Simulation summary

| Formula | Symmetry | Case | Theory | Remark | Result |
|---|---|---|---|---|---|
| wurtzite aluminium nitride | P63mc, no. 186 | (Ca_Al + C_N) complex, charge +1, spin 1/2, about Cs symmetry, nucleus: Al with 4 N at 1.85 to 1.91 Å, 1.91 Å from the atom with the most spin, mean of 2 alike | HSE06 hybrid DFT | this charge is never the stable one; the sign means little, as η is near 1 | quadrupole coupling eQVzz/h of ²⁷Al 6.38 MHz; field-gradient asymmetry η 0.90 |
| a-InGaZnO (In:Ga:Zn = 1:1:2) | - | O atom (bonded to 1 In and 3 Zn; 2.92 Å from the defect) at an O vacancy with one H 4.3 Å away (charge -1; as H on metal; the missing O was bonded to 2 In and 2 Zn; the metals nearest to the vacant site are In at 1.7 Å, Zn at 1.9 Å, Zn at 2.0 Å, Zn at 2.6 Å and Zn at 3.3 Å) | r2SCAN meta-GGA | such values missed their lab check; a learned potential made the glass; it may ionize in a larger cell; metals trap two of the electrons, and in HSE06 such forms are almost never as stable as charge +1; includes a lasting rearrangement of the glass | quadrupole coupling C_Q of ¹⁷O 1.24 MHz; field-gradient asymmetry η 0.75 |
| amorphous In-Ga oxide (In:Ga = 1:2) | - | O atom (neighbours Ga at 1.94 Å (which has 5 O), In at 2.20 Å (6 O), In at 2.22 Å (5 O), In at 2.46 Å (5 O); 1.55 Å from the defect) at an O vacancy (charge 0; the missing O was bonded to 2 In and 1 Ga; nearest metals Ga at 1.6 Å, In at 1.7 Å, In at 2.7 Å, In at 2.9 Å and Ga at 3.4 Å), 1 eV broadening, energy scale calibrated to ZnO's measured peak | r²SCAN with half a core hole | such values missed their lab check; a learned potential made the glass | peak energy of the O K-edge absorption (5th of 5 peaks) 545.5 eV |
| partially F-substituted Ge(100)-(2×1):Cl (one Cl per dimer atom, 0.8 Cl nm⁻² exchanged for F) | - | surface unit cell of 1.28 nm² | r²SCAN+rVV10 | from a provisional projection | mean F-Ge ICOHP (added F bonded to 1 Ge) -7.03 eV; mean F-Ge bond order ICOBI (added F bonded to 1 Ge) 0.69 |
| HfSiO4 | I41/amd | vacancy of O next to interstitial H, charge +1, atom: Si with 1 H at 1.52 Å and 3 O at 1.61 Å, 1.5 Å from the defect | r2SCAN meta-GGA | the H fills the vacancy | Bader charge of Si (ground state) 3.09 e; change in the Bader charge of Si (from the perfect crystal) -0.10 e |
| aniline on the clean Re(0001) surface | - | associative (non-dissociative) adsorption at 0.95 nm⁻² | r²SCAN+rVV10 | - | deformation energy of the surface 0.14 eV; deformation energy of the adsorbate 1.31 eV; interaction energy of the deformed adsorbate and surface -4.52 eV; nonlocal dispersion term of the adsorption energy -0.89 eV |
| Ga vacancy with added 3 H near the interface of amorphous SiO2 on amorphous InGaZnO4 | - | 2.6 Å into the a-InGaZnO4 from interface 1 | HSE06 hybrid DFT | one site in one model; includes a wider rearrangement of the stack; not checked against measurements | passivation reaction energy (negative if exothermic) exchanging atoms with H2 molecules (Fermi level at mid-gap of amorphous InGaZnO4) -7.04 eV |
| amorphous In-Ga-O with In:Ga = 2:1 | - | O atom (bonded to 3 In and 1 Ga at 1.87 to 2.30 Å), no defects, quench #7 | LAK on r²SCAN geometries | such values missed their lab check; a learned potential made the glass | quadrupole coupling C_Q of ¹⁷O 3.50 MHz |
| a single W adatom at an A step (with a square microfacet) of Hf(0001) | - | - | RPBE | the same calculation in r2SCAN+rVV10 missed its lab check on barriers; the adatom is metastable, as it's lower once it enters or rearranges the surface; it may sink or react before it hops; the slab's magnetism may be an artefact | hopping barrier on the upper terrace 0.213 eV; hopping barrier along the step's foot 1.004 eV |
| zincblende gallium(III) phosphide | F-43m, no. 216 | point defect W_Ga, charge state -1 | r2SCAN meta-GGA | such values missed their lab check, which had only other elements; one k-point can split like atoms by about 0.3 eV | initial-state P 2p binding-energy shift from the perfect crystal (mean over 4 atoms 2.3 Å from the defect's centre) -0.52 eV; initial-state Ga 2p binding-energy shift from the perfect crystal (mean over 3 atoms 3.8 Å from the defect's centre) -0.37 eV; initial-state Ga 2p binding-energy shift from the perfect crystal (mean over 8 atoms 3.9 Å from the defect's centre) -0.38 eV |
| GaN(0001), with OH on three in four of the top Ga atoms and H2O on the rest | - | etch step *Ga + *OH + HF(g) + H2O(g) → *Ga-F + H2O(g) + H2O(g) (HF turning OH into H2O, with H2O as the proton's relay), 1.05 nm² cell | rev-vdW-DF2//r²SCAN+rVV10 | not checked against measurements; a barrierless path may exist; a lower path may exist; other bonds change too; the polar slab has an unscreened field; the surface is metastable, as it has a lower form | activation barrier (from an intermediate) 0.56 eV |
| amorphous Ga-Zn-O with Ga:Zn = 1:2 | - | Ga atom (bonded to 5 O; 3.76 Å from the defect) at an O vacancy (charge +2; the missing O was bonded to 4 Zn; nearest metals Zn at 1.9 Å, Zn at 2.1 Å, Zn at 2.4 Å, Zn at 3.0 Å and Zn at 3.3 Å) | r2SCAN meta-GGA | not checked against measurements; a learned potential made the glass; without the cell's charged background, about 0.2 eV higher per unit of positive charge; with the core hole its sign may differ | initial-state Ga 1s binding-energy shift (relative to its element's mean in the defect-free film) 0.11 eV; initial-state Ga 1s binding-energy shift (relative to the same atom without the defect) -0.07 eV |
| Se-substituted SnO2 (P42/mnm, Sn-site dopant fraction x = 4.17%, N_Se = 1.1×10²¹ cm⁻³) | - | periodic neutral impurities, r2SCAN lattice of the undoped host, spin-orbit coupling neglected | TASK on r²SCAN geometries | not checked against measurements; one dopant per cell can't show mixed charge states | number of free carriers per dopant in the host's bands 0.00 |
| breakup of surface-bound CH3OH into adsorbed CH3 and OH fragments on the (110) face of molybdenum already carrying 7.1 CO per square nanometer | - | 1.12 nm² surface supercell | r²SCAN+rVV10//rev-vdW-DF2 | not checked against measurements | reaction energy (each species adsorbed separately) -1.53 eV |
| (101)-oriented alpha-cristobalite SiO2 with 4.9 Q3 Si-OH surface sites per nm² | - | band of the Hf-O stretch of OH bonded to Hf (mixed with the bend of OH bonded to Hf; one mode per cell) at the reacting site after the step Hf-O-H* + SiMe3(NMe2) → Hf-O-SiMe3* + HNMe2 (earlier: HfCl4 binds at O-H and loses Cl as HCl, then H2O replaces the grafted group's Cl with OH, releasing HCl (three times)), 1.6 nm² supercell | rev-vdW-DF2 | another conformer than in r2SCAN+rVV10; the product may have lower forms | mean length of the stretching bonds 1.999 Å |
| amorphous Ga-Zn oxide (Ga:Zn = 1:1) | - | 36 Ga atoms, defect-free, quenched sample 4 | r2SCAN meta-GGA | not checked against measurements; a learned potential made the glass | standard deviation over atoms of the initial-state Ga 1s shift 0.22 eV; lowest initial-state Ga 1s binding-energy shift (relative to their mean) -0.44 eV; highest initial-state Ga 1s binding-energy shift (relative to their mean) 0.44 eV |